First-principles data

hcp Rh (P63/mmc), (10-11) surface, 8.3 Å film / optB88-vdW (remark: doubtful: it includes the strain energy of another functional's geometry) / surface energy 2.36 J/m2
Co₂Al₅ (C2/m), (1 0 0) surface plane, 8.4 Å slab / WC (remark: doubtful: it includes the strain energy of another functional's geometry) / surface energy 1.85 J/m2
AlBN₂ (Pmc2₁), (0 1 0) surface plane, 15.1 Å slab / DFT-r2SCAN / surface energy 3.04 J/m2
LaSbO4 (Pbcn), (001) surface, 7.7 Å film / PBE+D3 / surface energy 1.32 J/m2
wolframite-type ZnWO₄, (0 0 1) surface plane, 9.9 Å slab / optB88-vdW (remark: doubtful: it includes the strain energy of another functional's geometry) / surface energy 1.21 J/m2
CoNi₂ (P-3m1), (0001) surface plane, 6.0 Å slab / DFT (LDA) (remark: doubtful: it includes the strain energy of another functional's geometry) / surface energy 2.40 J/m2
AgAl (R-3m), (11-20) surface plane, 5.8 Å slab / PET-OMat-S (machine-learned potential) / surface energy 0.80 J/m2
Mo (Im-3m), (1 1 0) surface plane, 15.7 Å slab / DFT-r2SCAN (remark: doubtful: it includes the strain energy of another functional's geometry) / surface energy 3.06 J/m2; vs experiment: Mo (bcc, Im-3m): mean surface energy 2.2 J/m²
Y2PtZn (P4/mmm), (110) surface, 10.1 Å film / DFT-r2SCAN / surface energy 1.15 J/m2
Ge5SSe2Te2 (Cm), (010) surface, 8.0 Å film / DFT (LDA) (remark: doubtful: it includes the strain energy of another functional's geometry) / surface energy 0.39 J/m2
rocksalt YN (Fm-3m), (1 1 0) surface plane, 10.3 Å slab / DFT-PBEsol / surface energy 2.29 J/m2
α-V2O5 (Pmmn), (010) surface, 11.5 Å film / PET-OMAD-S (machine-learned potential) / surface energy 0.68 J/m2
YAlO₃ (R-3c), (11-20) surface plane, 10.6 Å slab / PET-MAD-S 1.6+D3(BJ) (machine-learned potential) / surface energy 1.81 J/m2
hcp Ag, (0001) surface plane, 4.7 Å slab / DFT-PBEsol / surface energy 0.96 J/m2; vs experiment: Ag (Fm-3m): mean surface energy 1.13 J/m² (solid-vapor interface)
Au3CuSn4 (C2/m), (100) surface, 16.1 Å film / DFT-PBEsol / surface energy 1.02 J/m2
clinopyroxene MgGeO₃ (C2/c), (0 0 1) surface plane, 7.6 Å slab / MACE-MPA-0 (machine-learned potential) / surface energy 1.21 J/m2
ordered NiGe₀.₅Si₀.₅ (Pmm2), (1 1 0) surface plane, 6.9 Å slab / DFT-PBE / surface energy 0.79 J/m2
RbSrCO₃F (P-6m2), (11-20) surface plane, 7.9 Å slab / SevenNet-0 (machine-learned potential) / surface energy 0.44 J/m2
NbW (Cmmm), (0 1 0) surface plane, 9.1 Å slab / DFT-PBE / surface energy 2.62 J/m2
NaNO₂ (Imm2), (0 1 0) surface plane, 5.4 Å slab / DFT-PBEsol / surface energy 0.32 J/m2
Al5PAs4 (Imm2), (100) surface, 8.0 Å film / DFT-PBE / surface energy 0.73 J/m2
CuTiSn (P6₃mc), (10-10) surface plane, 15.3 Å slab / DFT-PBE / surface energy 1.31 J/m2
AgAu (P4/mmm), (1 0 1) surface plane, 14.1 Å slab / DFT-r2SCAN (remark: doubtful: it includes the strain energy of another functional's geometry) / surface energy 0.89 J/m2
CoNiSi₂ (Pmc2₁), (0 1 0) surface plane, 11.5 Å slab / SevenNet-0 (machine-learned potential) / surface energy 2.74 J/m2
rocksalt AgCl, (0 0 1) surface plane, 5.5 Å slab / MACE-MPA-0 (machine-learned potential) / surface energy 0.14 J/m2
CoCuAs₄ (P-1), (1 1 0) surface plane, 11.6 Å slab / DFT-PBE / surface energy 0.40 J/m2
PdNi₂ (Immm), (0 1 0) surface plane, 7.0 Å slab / DFT-PBEsol / surface energy 2.30 J/m2
tetragonal YBa₂Cu₃O₆, (1 0 1) surface plane, 11.1 Å slab / MACE-MPA-0 (machine-learned potential) / surface energy 0.82 J/m2
ZrTiSiGe (P2₁/m), (0 1 0) surface plane, 7.4 Å slab / PET-MAD-S 1.6 (machine-learned potential) / surface energy 1.78 J/m2
BePdF₆ (R-3), (11-20) surface plane, 7.2 Å slab / DFT (LDA) (remark: doubtful: it includes the strain energy of another functional's geometry) / surface energy 0.75 J/m2
FeB-type HfSi (Pnma), (100) surface, 13.7 Å film / PET-MAD-S 1.6 (machine-learned potential) / surface energy 2.75 J/m2
RhO₂ (P4₂/mnm), (0 0 1) surface plane, 7.8 Å slab / DFT-PBEsol (remark: doubtful: it includes the strain energy of another functional's geometry) / surface energy 2.27 J/m2